First-principles data

formula; symmetry; method; result
Cl5 Mg1 Mn1 Tl1; C2/c; r²SCAN+U+rVV10; "electron effective mass for density of states calculations 4.0 m_0; effective density of states in the conduction band at 300 K 2e+20 per cm³; energy difference from the first conduction band to the next with the same spin 0.00 eV; effective mass of holes 2.0 m_0; mdh* 2.8 m_0; Nv at 300 K 1.2e+20 per cm³"
Cu2 Fe2 Ge4 O13; P2_1/m; r²SCAN+U; "electron effective mass for density of states calculations 23 m_0; effective density of states in the conduction band at 300 K 2.7e+21 per cm³; energy difference from the first conduction band to the next with the same spin 0.00 eV; effective mass of holes 16 m_0; mdh* 11 m_0; Nv at 300 K 8.6e+20 per cm³"
O12 Ti1 Tl2 U3; R-3m; r²SCAN; "electron effective mass for density of states calculations 6.9 m_0; effective density of states in the conduction band at 300 K 4.6e+20 per cm³; gap to the next-higher conduction band 0.06 eV; effective mass of holes 2.9 m_0; mdh* 8.3 m_0; Nv at 300 K 6e+20 per cm³"
Cl12 Cs4 Pb1 Sn3; Im-3m; r²SCAN+rVV10; "electron effective mass for density of states calculations 0.90 m_0; effective density of states in the conduction band at 300 K 2.2e+19 per cm³; gap to the next-higher conduction band 0.00 eV; effective mass of holes 0.12 m_0; mdh* 0.12 m_0; Nv at 300 K 9.8e+17 per cm³"
Bi1 In2 Te4; P4/nnc; r²SCAN+rVV10; "electron effective mass for density of states calculations 0.57 m_0; effective density of states in the conduction band at 300 K 1.1e+19 per cm³; gap to the next-higher conduction band 0.00 eV; effective mass of holes 0.51 m_0; mdh* 1.1 m_0; Nv at 300 K 2.8e+19 per cm³"
K1 Ra1 S4 V1; P2_1/m; r²SCAN+rVV10; "electron effective mass for density of states calculations 2.7 m_0; effective density of states in the conduction band at 300 K 1.1e+20 per cm³; gap to the next-higher conduction band 0.14 eV; effective mass of holes 1.6 m_0; mdh* 3.4 m_0; Nv at 300 K 1.6e+20 per cm³"
Cl7 K3 V2; I4/mmm; r²SCAN+U+rVV10; "electron effective mass for density of states calculations 3.2 m_0; effective density of states in the conduction band at 300 K 1.5e+20 per cm³; energy difference from the first conduction band to the next with the same spin 0.00 eV; effective mass of holes 8.6 m_0; mdh* 16 m_0; Nv at 300 K 1.6e+21 per cm³"
La3 Rb4 Sc1 Se8; R-3m; r²SCAN+rVV10; "electron effective mass for density of states calculations 0.74 m_0; effective density of states in the conduction band at 300 K 1.6e+19 per cm³; gap to the next-higher conduction band 0.11 eV; effective mass of holes 0.97 m_0; mdh* 1.8 m_0; Nv at 300 K 6.2e+19 per cm³"
Np1 Sb2 Te6 Tl3; C2/m; r²SCAN+rVV10; "electron effective mass for density of states calculations 0.28 m_0; effective density of states in the conduction band at 300 K 3.7e+18 per cm³; energy difference from the first conduction band to the next with the same spin 0.27 eV; effective mass of holes 0.85 m_0; mdh* 1.3 m_0; Nv at 300 K 3.7e+19 per cm³"
Cd2GeP4; Pnma; r²SCAN; "electron effective mass for density of states calculations 0.80 m_0; effective density of states in the conduction band at 300 K 1.8e+19 per cm³; gap to the next-higher conduction band 0.00 eV; effective mass of holes 0.66 m_0; mdh* 0.84 m_0; Nv at 300 K 1.9e+19 per cm³"
cesium periodate (CsIO4); Pnma; r²SCAN; "electron effective mass for density of states calculations 0.78 m_0; effective density of states in the conduction band at 300 K 1.7e+19 per cm³; gap to the next-higher conduction band 0.23 eV; effective mass of holes 14 m_0; mdh* 16 m_0; Nv at 300 K 1.6e+21 per cm³"
Ba1 Cu1 S3 Y1; P2_1/m; r²SCAN; "electron effective mass for density of states calculations 1.2 m_0; effective density of states in the conduction band at 300 K 3.4e+19 per cm³; gap to the next-higher conduction band 0.53 eV; effective mass of holes 1.6 m_0; mdh* 4.2 m_0; Nv at 300 K 2.2e+20 per cm³"
Ba2 Ca1 S4 Sr1; P2/m; r²SCAN+rVV10; "electron effective mass for density of states calculations 0.64 m_0; effective density of states in the conduction band at 300 K 1.3e+19 per cm³; gap to the next-higher conduction band 0.06 eV; effective mass of holes 0.99 m_0; mdh* 1.3 m_0; Nv at 300 K 3.7e+19 per cm³"
Hg1 I6 K2 Pa1; R3; r²SCAN+rVV10; "electron effective mass for density of states calculations 11 m_0; effective density of states in the conduction band at 300 K 9e+20 per cm³; energy difference from the first conduction band to the next with the same spin 0.01 eV; ΔE from CBM to opposite-spin CBM 0.51 eV; mdh* 18 m_0; Nv at 300 K 1.9e+21 per cm³"
F5 Mn6 O7; P1; r²SCAN+U; "electron effective mass for density of states calculations 1.8 m_0; effective density of states in the conduction band at 300 K 6.2e+19 per cm³; energy difference from the first conduction band to the next with the same spin 0.45 eV; effective mass of holes 2.4 m_0; mdh* 3.7 m_0; Nv at 300 K 1.8e+20 per cm³"
Cs2 S6 Sb2 Sn1; P-3; r²SCAN+rVV10; "electron effective mass for density of states calculations 0.68 m_0; effective density of states in the conduction band at 300 K 1.4e+19 per cm³; gap to the next-higher conduction band 1.44 eV; effective mass of holes 2.3 m_0; mdh* 7.7 m_0; Nv at 300 K 5.3e+20 per cm³"
bromophenylboronic acid (C6H6BBrO2); P-1; r²SCAN+rVV10; "electron effective mass for density of states calculations 6.5 m_0; effective density of states in the conduction band at 300 K 4.1e+20 per cm³; gap to the next-higher conduction band 0.01 eV; effective mass of holes 4.4 m_0; mdh* 7.9 m_0; Nv at 300 K 5.6e+20 per cm³"
Co1 Ge1 Li1 Ti1; F-43m; r²SCAN; "electron effective mass for density of states calculations 12 m_0; effective density of states in the conduction band at 300 K 1.1e+21 per cm³; gap to the next-higher conduction band 0.18 eV; effective mass of holes 1.4 m_0; mdh* 5.8 m_0; Nv at 300 K 3.5e+20 per cm³"
Co1 F3 H1; P2_1/c; r²SCAN+U+rVV10; "electron effective mass for density of states calculations 46 m_0; effective density of states in the conduction band at 300 K 7.7e+21 per cm³; energy difference from the first conduction band to the next with the same spin 0.00 eV; effective mass of holes 25 m_0; hole effective mass parallel to the layers 17 m_0; mdh* 18 m_0"
Cr3 In1 Mn2 Se8; R-3m; r²SCAN; "electron effective mass for density of states calculations 0.21 m_0; effective density of states in the conduction band at 300 K 2.4e+18 per cm³; energy difference from the first conduction band to the next with the same spin 0.96 eV; ΔE from CBM to opposite-spin CBM 0.14 eV; effective mass of holes 1.3 m_0; mdh* 1.4 m_0"
C13H12Cl3N3Zn; P-1; r²SCAN+rVV10; "electron effective mass for density of states calculations 10 m_0; effective density of states in the conduction band at 300 K 8.1e+20 per cm³; gap to the next-higher conduction band 0.11 eV; effective mass of holes 34 m_0; mdh* 12 m_0; Nv at 300 K 1.1e+21 per cm³"
F7 Fr1 Gd2; Cmmm; r²SCAN; "electron effective mass for density of states calculations 42 m_0; effective density of states in the conduction band at 300 K 6.7e+21 per cm³; energy difference from the first conduction band to the next with the same spin 0.00 eV; effective mass of holes 16 m_0; mdh* 16 m_0; Nv at 300 K 1.7e+21 per cm³"
RbGaZrCl6; P-31c; r²SCAN+rVV10; "electron effective mass for density of states calculations 25 m_0; effective density of states in the conduction band at 300 K 3e+21 per cm³; gap to the next-higher conduction band 0.00 eV; effective mass of holes 15 m_0; mdh* 20 m_0; Nv at 300 K 2.2e+21 per cm³"
K5 O6 Tc1; C2/m; r²SCAN; "electron effective mass for density of states calculations 3.9 m_0; effective density of states in the conduction band at 300 K 2e+20 per cm³; gap to the next-higher conduction band 0.06 eV; effective mass of holes 10 m_0; mdh* 19 m_0; Nv at 300 K 2.2e+21 per cm³"